DFT results

Task: estimate the DFT-r2SCAN result for Si4CSn3 [R3m] (at 2 GPa).
Answer: average DOS within approximately ±0.2 eV of the Fermi level 0.145 states/eV per atom

Task: estimate the DFT (LDA) result for CuPtCo2O4 [P2/m].
Answer: average DOS within approximately ±0.2 eV of the Fermi level 0.313 states/eV per atom

Q: What does DFT-r2SCAN give for the vanadium manganese carbide V2Mn2C3 [C2/m]?
A: The average DOS within approximately ±0.2 eV of the Fermi level is 0.368 states/eV per atom, the spin polarisation in the vicinity of the Fermi level is -16.22 % and the largest single-site spin moment (m_max) is 2.990 μB.

Q: What does DFT-PBEsol give for Ag7Pb3 [C2/m]?
A: The average DOS within approximately ±0.2 eV of the Fermi level is 0.309 states/eV per atom.

Q: What does DFT-PBEsol give for Sc4AsSe3 [Cmmm] (+3% uniaxial strain along [010], other dimensions held)?
A: The average DOS within approximately ±0.2 eV of the Fermi level is 0.481 states/eV per atom, the strain-induced change in total energy is 9.770 meV/atom and the uniaxial stress (tension positive) is 5.248 GPa.

Task: estimate the DFT-r2SCAN result for Sn2Cd3STe4 [C2/m] (cell parameters taken from Sn2Ge3STe4).
Answer: average DOS within approximately ±0.2 eV of the Fermi level 0.154 states/eV per atom

Task: estimate the DFT-r2SCAN result for In2ZnSiO4 [C2/m].
Answer: average DOS within approximately ±0.2 eV of the Fermi level 0.023 states/eV per atom

Task: estimate the r2SCAN+D3(BJ) result for Sb2Ga2SSe5 [P-3m1].
Answer: average DOS within approximately ±0.2 eV of the Fermi level 0.134 states/eV per atom

Q: What does PBEsol+D3(BJ) give for the strontium cadmium oxide Sr3Cd2O5 [Immm]?
A: The average DOS within approximately ±0.2 eV of the Fermi level is 0.099 states/eV per atom.

Q: What does DFT-PBEsol give for intermetallic Co3AgAl4 [P3m1] (cell parameters taken from Co3CuAl4)?
A: The average DOS within approximately ±0.2 eV of the Fermi level is 0.834 states/eV per atom, the spin polarisation in the vicinity of the Fermi level is -39.63 % and the largest single-site spin moment (m_max) is 1.305 μB.

Q: What does rSCAN give for the titanium aluminum phosphide Ti6Al2P [P-62m]?
A: The average DOS within approximately ±0.2 eV of the Fermi level is 0.722 states/eV per atom.

Q: What does SG4 give for LuNiIn2 [Cmcm] (-1.2% biaxial strain in the (001) plane)?
A: The average DOS within approximately ±0.2 eV of the Fermi level is 0.430 states/eV per atom.

Task: estimate the DFT-PBEsol result for intermetallic TaRh5 [Cmmm].
Answer: average DOS within approximately ±0.2 eV of the Fermi level 0.806 states/eV per atom, G_VRH 158.8 GPa, VRH-averaged elastic modulus E 402.2 GPa, polycrystalline Poisson's ratio ν (Hill average) 0.267, longitudinal sound velocity vl (polycrystalline) 6.032 km s⁻¹ and isotropic aggregate VS 3.403 km s⁻¹

Q: What does DFT-r2SCAN give for intermetallic Ti2Rh [I4/mmm] (ε_[001] = -3%, uniaxial)?
A: The average DOS within approximately ±0.2 eV of the Fermi level is 0.461 states/eV per atom, the Fermi velocity averaged over the Fermi surface is 4.140 10⁵ m/s, the strain-induced change in total energy is 8.022 meV/atom and the uniaxial stress (tension positive) is -5.904 GPa.

Q: What does DFT-HSE06 give for intermetallic IrCu5 [R32] (-2.25% equibiaxial strain in (10-10), other strain components zero)?
A: The average DOS within approximately ±0.2 eV of the Fermi level is 0.288 states/eV per atom, the strain-induced change in total energy is 15.15 meV/atom and the average in-plane normal stress (+ tensile, − compressive) is -9.202 GPa.

Q: What does DFT-r2SCAN give for intermetallic Zn7Ni [Fm-3m]?
A: The average DOS within approximately ±0.2 eV of the Fermi level is 0.235 states/eV per atom.

Q: What does vdW-DF2 give for YSc4Pt5 [P4/mmm] (remark: doubtful)?
A: The average DOS within approximately ±0.2 eV of the Fermi level is 0.556 states/eV per atom.

Task: estimate the DFT-PBEsol result for intermetallic Co6CuAg [Pmm2].
Answer: average DOS within approximately ±0.2 eV of the Fermi level 0.994 states/eV per atom, spin polarisation in the vicinity of the Fermi level -69.03 % and largest single-site spin moment (m_max) 1.778 μB

Task: estimate the OFR2 result for the neptunium gold germanide NpAu2Ge2 [I4/mmm] (remark: not the ground state).
Answer: average DOS within approximately ±0.2 eV of the Fermi level 0.401 states/eV per atom, spin polarisation in the vicinity of the Fermi level 35.64 % and largest single-site spin moment (m_max) 3.860 μB

Q: What does DFT-r2SCAN give for intermetallic Ru3AlCo3 [R3m] (remark: not the ground state)?
A: The average DOS within approximately ±0.2 eV of the Fermi level is 0.758 states/eV per atom, the spin polarisation in the vicinity of the Fermi level is -20.79 % and the largest single-site spin moment (m_max) is 2.096 μB.

Q: What does DFT-HSE06 give for intermetallic Sc2PtCu2 [I4/mmm] (ε_[110] = -2.4%, uniaxial)?
A: The average DOS within approximately ±0.2 eV of the Fermi level is 0.341 states/eV per atom.

Task: estimate the rev-vdW-DF2 result for NbW2Pt2Al4 [C222] (at 4 GPa).
Answer: average DOS within approximately ±0.2 eV of the Fermi level 0.680 states/eV per atom

Task: estimate the DFT (LDA) result for HfTaSe4 [P-3m1] (+1% biaxial strain in the (0001) plane).
Answer: average DOS within approximately ±0.2 eV of the Fermi level 0.433 states/eV per atom

Task: estimate the DFT (LDA) result for intermetallic Zr2PdMn3Al2 [P3m1].
Answer: average DOS within approximately ±0.2 eV of the Fermi level 1.129 states/eV per atom, spin polarisation in the vicinity of the Fermi level -33.90 % and largest single-site spin moment (m_max) 3.170 μB

Q: What does BEEF-vdW give for intermetallic WCu3 [P4/mmm]?
A: The average DOS within approximately ±0.2 eV of the Fermi level is 0.556 states/eV per atom and the Fermi velocity averaged over the Fermi surface is 4.803 10⁵ m/s.

Q: What does DFT (LDA) give for LuZrN2 [P4/mmm]?
A: The average DOS within approximately ±0.2 eV of the Fermi level is 0.213 states/eV per atom and the Fermi velocity averaged over the Fermi surface is 9.297 10⁵ m/s.

Task: estimate the DFT (LDA) result for the titanium silicide Ti3Si [Fm-3m] (remark: doubtful: the smearing may have much effect on the result).
Answer: average DOS within approximately ±0.2 eV of the Fermi level 1.474 states/eV per atom, spin polarisation in the vicinity of the Fermi level -12.61 % and largest single-site spin moment (m_max) 0.456 μB

Task: estimate the DFT-r2SCAN result for Pt5Si [P-62m].
Answer: average DOS within approximately ±0.2 eV of the Fermi level 0.812 states/eV per atom

Task: estimate the DFT-r2SCAN result for intermetallic KGa6 [Pm-3m].
Answer: average DOS within approximately ±0.2 eV of the Fermi level 0.377 states/eV per atom

Q: What does DFT-PBEsol give for Ti5Te4 [I4/m] (+0.8% biaxial strain in the (100) plane)?
A: The average DOS within approximately ±0.2 eV of the Fermi level is 0.744 states/eV per atom, the strain-induced change in total energy is 0.766 meV/atom and the average in-plane normal stress (+ tensile, − compressive) is 0.882 GPa.

Q: What does DFT (LDA) give for IrSnTe4 [P2/m]?
A: The average DOS within approximately ±0.2 eV of the Fermi level is 0.388 states/eV per atom.

Q: What does DFT-PBEsol give for CdGeAs2 [P-4m2]?
A: The average DOS within approximately ±0.2 eV of the Fermi level is 0.184 states/eV per atom, the Fermi velocity averaged over the Fermi surface is 3.872 10⁵ m/s, the G_VRH is 21.89 GPa, the VRH-averaged elastic modulus E is 58.47 GPa, the elastic tensor component C11 is 80.58 GPa and the elastic tensor component C12 is 44.80 GPa.
In the lab, CdGeAs2 (I-42d) shows a shear modulus of 28 GPa and a Young's modulus of 76 GPa.